| crystal | method | remark | result |
|---|---|---|---|
| ZrN (100) (Fm-3m)/RbF (100) (Fm-3m) interface | r²SCAN+rVV10 | this method failed a lab check: work of separation | work of separation 0.402 J m⁻² |
| Ga0.625In0.375As/GaP0.625As0.375 interface on a (001) In0.125Ga0.875As substrate | HSE06 with spin–orbit coupling | - | barrier height for electrons going from the first layer to the second layer 0.517 eV; barrier height for holes going from the first layer to the second layer 0.211 eV; calculated band gap of the first layer 0.792 eV; calculated band gap of the second layer 1.52 eV |
| CuS2 (110) (Pa-3) on top of K2Te (110) (Fm-3m) | r²SCAN+rVV10 with HSE06 band edges | this method failed a lab check: a barrier's change between two metals on one substrate | Φ_Bn 1.96 eV; Φ_Bp 0.820 eV |
| InGaAs2 (100) (P-4m2) [zincblende (110)]/LiZnN (110) (F-43m) interface | r²SCAN+rVV10 | - | work of separation 0.934 J m⁻²; smallest cross-interface atomic separation 1.96 Å; dipole potential step across the interface 1.33 eV |
| PtTeSe/W0.75Mo0.25Te2 van der Waals heterostructure | r²SCAN+rVV10 with HSE06 band edges | - | barrier height for electrons going from the bottom layer to the top layer -0.659 eV |
| Pm-3m Ti3AlN(110) on R-3m BaTiF6(01-12) | r²SCAN+rVV10 | - | smallest cross-interface atomic separation 2.04 Å; dipole potential step across the interface -0.673 eV |
| Cd0.375Zn0.625Se/Zn0.0625Mg0.9375S0.5625Se0.4375 interface on a (001) Zn0.75Cd0.25Se substrate | HSE06 with spin–orbit coupling | - | barrier height for electrons going from the first layer to the second layer 0.819 eV; barrier height for holes going from the first layer to the second layer 1.12 eV; calculated band gap of the first layer 1.84 eV; calculated band gap of the second layer 3.78 eV |
| LiF (100) (Fm-3m)/ZrOS (100) (P213), coincidence cell 2 | r²SCAN+rVV10 with HSE06 band edges | - | barrier height for holes going from the film to the substrate -4.62 eV; barrier height for electrons going from the substrate to the film 3.74 eV |
| AlP (100) (F-43m)/HoN (100) (Fm-3m) interface | r²SCAN+rVV10 | - | work of separation 1.68 J m⁻²; smallest cross-interface atomic separation 1.88 Å; dipole potential step across the interface 2.07 eV |
| I-42d CuGaSe2(110) on F-43m AlAs(110) | r²SCAN+rVV10 with HSE06 band edges | - | barrier height for holes going from the film to the substrate 0.199 eV; barrier height for electrons going from the substrate to the film -0.417 eV |
| RhTe (10-11) (P63/mmc)/AlN (10-10) (P63mc) interface | r²SCAN+rVV10 | this method failed a lab check: work of separation | work of separation 1.03 J m⁻² |
| V3Si on a BeTe (001) substrate | DFT (r2SCAN) | - | areal energy density of the interface 1.36 J m⁻² |
| Dy (10-11) (P63/mmc) on top of CaO (100) (Fm-3m) | r²SCAN+rVV10 with HSE06 band edges | this method failed a lab check: a barrier's change between two metals on one substrate; 4f levels left out | Φ_Bn 0.537 eV; Φ_Bp 4.77 eV |
| CdAs2 (110) (I4122)/Sr3SiO5 (110) (P4/ncc) interface | r²SCAN+rVV10 | - | work of separation 0.995 J m⁻²; smallest cross-interface atomic separation 2.03 Å; dipole potential step across the interface 1.99 eV |
| Dy on a BeTe (001) substrate | DFT (r2SCAN) | - | areal energy density of the interface -1.38 J m⁻² |
| YZn (100) (Pm-3m)/BaS (100) (Fm-3m) interface | r²SCAN+rVV10 | this method failed a lab check: work of separation | work of separation 0.918 J m⁻² |